First-principles data

## HgCdC2O6 (C2/c)
DFT (r2SCAN) results
mean Hg Bader volume: 18.4 Å3
mean Cd Bader volume: 14.9 Å3
mean C Bader volume: 3.2 Å3
mean O Bader volume: 13.6 Å3